First-principles data

We ran DFT (r2SCAN) on a chemically disordered alloy of BaSn0.5Zr0.5(PO4)2 (C2/m) and found that its mixing energy is 1.6 meV/atom, its interaction parameter is 0.076 eV per shared site, its density is 4.10 g/cm³ and its volume above Vegard's law is -0.1 %.
When TaRuSe4 (Pmn21) is calculated with r2SCAN+rVV10, the layer thickness between outermost nuclei is 3.57 Å, the layer strain when freed is -0.4 %, the layer spacing in the crystal is 6.31 Å and the shortest contact between layers is 3.60 Å.
We ran hybrid DFT (HSE06) on Au2NiF8 (0 0 1) (P2_1/c) (F termination above F and Au, from the bulk band edges) and found that its electron affinity is 7.3 eV.
When Ag2BaSiSe4 (0 0 1) (I-42m) (half a layer of Ag termination above 2 Se, from the bulk band edges) is calculated with hybrid DFT (HSE06), the ionization energy is 5.0 eV.
We ran hybrid DFT (HSE06) on niobium(III) nitride (1 0 3) (I4_1md) (Nb termination above NbN, from the bulk band edges) and found that its ionization energy is 4.6 eV.
We ran r2SCAN+rVV10 with HSE06 band edges on Co on Sc's site in Sc3GaTe6 (Cmc21) (site 8b at 0.18 0.4 0.11) and found that its transition level above valence band (0/-1) is 0.11 eV and its transition level below conduction band (0/-1) is 0.95 eV.
When a S_F center in Al2SnB2O6F2 (I4_1/amd) (in the growth limit that most favours this defect) is calculated with r2SCAN with HSE06 band edges, the formation energy with Fermi level in mid gap is 2.84 eV.
We ran hybrid DFT (HSE06) on the Si_Ga-V_In complex in CuAu-type GaInAs2 (ordered alloy phase) (remark: Si_Ga–v_In(-1) can rearrange into a lower defect; Si_Ga–v_In can rearrange into a lower defect) and found that its transition level above valence band (0/-1) is 0.23 eV and its transition level below conduction band (0/-1) is 0.40 eV.
We ran r2SCAN with HSE06 band edges on an O_i center in VK3O3S (P2_1/m) (in the growth limit that most favours this defect) and found that its formation energy with Fermi level in mid gap is 1.77 eV.
When Au4CaSr (0001) (P6/mmm) (Sr termination above 2 Au and, on the other side, 2 Au termination above Ca) is calculated with DFT (r2SCAN), the mean surface energy is 0.87 J/m² and the mean tensile surface stress averaged over directions is 0.1 N/m.
We ran hybrid DFT (HSE06) on the Ga_Zn-Mg_Zn complex in indium gallium zinc oxide (P2/m) (ordered alloy phase) (remark: shallow levels aren't counted) and found that its only stable charge is 1 e.
We ran DFT (r2SCAN) on alpha-tin difluoride (1 0 -1) (F termination above F) and found that its tensile surface stress averaged over directions is 0.4 N/m.
When SnCuTi (P6_3mc) is calculated with DFT (r2SCAN), the nearest neighbours (Cu–Sn) is 2.54 Å and the nearest neighbours (Ti–Cu) is 2.80 Å.
When GaCu2Ba (10-14) (R-3m) (Cu termination above BaGa) is calculated with DFT (r2SCAN), the work function is 2.7 eV.
We ran DFT (r2SCAN) on sodium trithiophosphate (1 1 0) (Cmc2_1) (NaS termination above NaS and PO) and found that its filled surface states above valence top is 0.36 eV and its tensile surface stress averaged over directions is 0.2 N/m.
We ran DFT (r2SCAN) on a neutral B vacancy in Sc2TiRh5B2 (P4/mbm) (B-rich) and found that its formation energy is 0.9 eV.